Pca21 ZrO2(210) on P2/c YTaO4(001) was studied in r2SCAN+rVV10 with HSE06 band edges, where its valence band offset ΔEv (positive if lower in the substrate) equals 0.614 eV and its conduction band offset ΔEc (positive if lower in the substrate) equals 0.483 eV.

Within r2SCAN+rVV10, a BN(110) [F4̄3m]/CaO₂H₂(0001) [P3̄m1] junction is found to have a work of separation W_sep of 0.350 J/m2, a smallest cross-interface atomic separation of 1.96 Å and an interfacial dipole of 0.563 eV.